Calculated properties

Task: estimate the HSE06 result for the (110) surface of AgCu2AsS4 [I-42m] (ending in S over 2 Cu, from the bulk band edges).
Answer: IP 6.26 eV

Q: What does HSE06 give for the (10-1) surface of M'-LuTaO4 [P2/c] (ending in O over LuTaO2, from the bulk band edges)?
A: The IP is 8.26 eV.

Q: What does r²SCAN give for the (2-21) surface of Ca4ZrN4 [P-1] (ending in CaN (out of Ca4ZrN4) over Ca3ZrN3 (out of Ca4ZrN4) and Ca4ZrN4, from the bulk band edges)?
A: The IP is 2.99 eV.

Task: estimate the HSE06 result for the LiB<sub>13</sub>C<sub>2</sub> (110) surface [Imma, No. 74] (B termination above B, from the bulk band edges).
Answer: IP 6.16 eV

Q: What does r2SCAN+U give for the (011) surface of Cs2CrH4F10 [P21/c] (ending in HF (out of CsH2F) over HF2, CsH (out of CsH2F) and F, from the bulk band edges)?
A: The IP is 8.05 eV.

Q: What does HSE06 give for the Cd<sub>4</sub>Te<sub>2</sub>SeS (102) surface [I-42m, No. 121] (Cd<sub>4</sub>Te<sub>2</sub>SeS termination above Cd<sub>4</sub>Te<sub>2</sub>SeS, from the bulk band edges)?
A: The IP is 5.93 eV.

Task: estimate the HSE06 result for the Sr<sub>2</sub>La<sub>2</sub>CoW<sub>2</sub>O<sub>12</sub> (0001) surface [R-3m, No. 166] (Sr termination above 3 O, from the bulk band edges).
Answer: IP 4.64 eV

Q: What does r²SCAN give for the ordered Ta<sub>0.5</sub>Nb<sub>0.5</sub>O<sub>2</sub> (001) surface [C2/m, No. 12] (O termination above Ta, from the bulk band edges)?
A: The IP is 5.41 eV.

Q: What does r2SCAN+rVV10 give for the Ba<sub>2</sub>ZnSe<sub>3</sub> (100) surface [Pnma, No. 62] (half a layer of Ba termination above Se, from the bulk band edges)?
A: The IP is 4.64 eV.

Task: estimate the HSE06 result for the Zr<sub>3</sub>SiO<sub>8</sub> (001) surface [I-42m, No. 121] (2 O termination above 2 Zr, from the bulk band edges).
Answer: IP 8.74 eV

Q: What does HSE06 give for the iron trialuminide (101) surface [P4<sub>2</sub>/mnm, No. 136] (Fe termination above Al, from the bulk band edges)?
A: The IP is 5.37 eV.

Q: What does HSE06 give for the Ba<sub>3</sub>Lu<sub>2</sub>O<sub>6</sub> (103) surface [I4/mmm, No. 139] (Ba termination above 2 O, from the bulk band edges)?
A: The IP is 3.91 eV.

Task: estimate the r²SCAN result for the Li<sub>4</sub>TeO<sub>5</sub> (-121) surface [P-1, No. 2] (0.5 O (out of Li<sub>4</sub>TeO<sub>5</sub>) termination above Li<sub>4</sub>TeO<sub>4.5</sub> (out of Li<sub>4</sub>TeO<sub>5</sub>) and Li<sub>4</sub>TeO<sub>5</sub>, from the bulk band edges).
Answer: IP 7.65 eV

Task: estimate the r2SCAN+U+rVV10 result for the (10-11) surface of CoBr2 [P-3m1] (ending in Br over Co, from the bulk band edges).
Answer: IP 7.47 eV

Task: estimate the HSE06 result for the LuAP perovskite (001) surface (O termination above 2 O and Lu, from the bulk band edges).
Answer: IP 7.10 eV

Q: What does r²SCAN give for the ordered Ga<sub>0.25</sub>Al<sub>0.75</sub>N (10-1) surface [Cm, No. 8] (Al<sub>2</sub>N<sub>2</sub> termination above GaAlN<sub>2</sub>, from the bulk band edges)?
A: The IP is 6.09 eV.

Q: What does HSE06 give for the KCdZn<sub>2</sub>(BO<sub>3</sub>)<sub>2</sub>F (0001) surface [P-31c, No. 163] (half a layer of KF termination above Zn, from the bulk band edges)?
A: The IP is 6.20 eV.

Task: estimate the r²SCAN result for the Y<sub>3</sub>ScO<sub>6</sub> (21-34) surface [R-3, No. 148] (YO termination above YO and O, from the bulk band edges).
Answer: IP 5.54 eV

Q: What does HSE06 give for the SrP<sub>3</sub> (20-1) surface [C2/m, No. 12] (Sr termination above Sr and 6 P, from the bulk band edges)?
A: The IP is 3.15 eV.

Q: What does HSE06 give for the (0001) surface plane of calcite (calcium carbonate) (half a layer of Ca termination above CO<sub>3</sub>, from the bulk band edges)?
A: The IP is 6.75 eV.

Task: estimate the HSE06 result for the (01-11) surface of Cs3NaMo2O8 [P-3m1] (ending in half a plane of Cs over O, from the bulk band edges).
Answer: IP 6.31 eV

Task: estimate the r²SCAN result for the Sr<sub>5</sub>Nb<sub>4</sub>O<sub>15</sub> (01-11) surface [P-3c1, No. 165] (SrO<sub>2</sub> (out of SrO<sub>3</sub>) termination above SrO, O (out of SrO<sub>3</sub>) and O, from the bulk band edges).
Answer: IP 5.34 eV

Task: estimate the r2SCAN+rVV10 result for the (30-1) surface of Cd2Zn2Te3Se [C2] (ending in ZnTe over Cd2TeSe, from the bulk band edges).
Answer: IP 5.52 eV

Q: What does r2SCAN+rVV10 give for the Ag<sub>2</sub>In<sub>2</sub>TeSe<sub>3</sub> (001) surface [C2, No. 5] (Ag termination above Te, from the bulk band edges)?
A: The IP is 5.33 eV.